First-principles data

RbSrCl₃ (001) [Pnma, #62], 11.4 Å film by HISS => ionization potential 8.22 eV
Al₃As₂Sb (101̄0) [P6₃mc, #186], 10.7 Å film by r²SCAN+rVV10 => ionization potential 4.99 eV
Sc₂Zn₂O₅ (101̄0) [P3̄m1, #164], 11.0 Å film by r²SCAN+D3(BJ)-ATM => ionization potential 5.92 eV
ScAl₅N₆ (101̄0) [P31m, #157], 4.8 Å film by HSE06 => ionization potential 6.36 eV
Ra₂CaSeO₆ (110) [Fm3̄m, #225], 11.7 Å film by r²SCAN => ionization potential 5.05 eV
KZrF₅ (001) [Immm, #71], 13.7 Å film by LDA => ionization potential 9.24 eV
LaIrCoO₆ (112̄0) [P312, #149], 5.0 Å film by PBEsol (remark: doubtful) => ionization potential 5.97 eV
ErMnO₃ (001) [Pnma, #62], 5.2 Å film by HSE06 => ionization potential 6.57 eV
CdHg2Se3 [Cc], (010) surface, 13.0 Å film by LDA => ionization potential 5.45 eV
Ca₂ZrO₄ (010) [Pbam, #55], 14.7 Å film by r²SCAN => ionization potential 5.09 eV
Ba2HgAsSb [P21/m], (010) surface, 9.4 Å film by HSE06 => ionization potential 4.13 eV
HfGeO4 [Cmmm], (010) surface, 13.3 Å film by HSE06@PBE => ionization potential 8.67 eV
GaAlBAs3 [Imm2], (100) surface, 7.5 Å film by PBEsol => ionization potential 4.62 eV
CsInBr₃ (101̄0) [R3̄, #148], 9.4 Å film by r²SCAN => ionization potential 5.78 eV
Ga₄N₂PAs (010) [Cm, #8], 5.3 Å film by HSE06 => ionization potential 5.68 eV
KN₃ (112̄0) [R3̄m, #166], 4.1 Å film by r²SCAN+rVV10 => ionization potential 5.42 eV